Calculated properties

compound & theory & electron barrier from the first layer into the second [eV] & hole barrier from the first layer into the second [eV] & calculated first layer's gap [eV] & calculated second layer's gap [eV] \\
\hline
InAsP (P fraction 0.5625)/In0.375Al0.625As0.75P0.25 heterojunction (substrate: InP(001)) & HSE06 with spin–orbit coupling & 0.708 & 0.146 & 0.896 & 1.75 \\